First-principles data

With PBEsol, we obtain for the band of the antisymmetric C-H stretch of CH3 bonded to O (2 modes per cell) at the reacting site after the step O-H* + SiMe3(OMe) → O-SiMe2(OMe)* + CH4 on amorphous SiO2 with 4.1 OH per nm² (1.5 nm² cell) (remark: such values missed their lab check in r2SCAN+rVV10; one small patch, and a learned potential made the glass; the product may have lower forms) an intensity-weighted band center in the harmonic approximation of 3029 1/cm.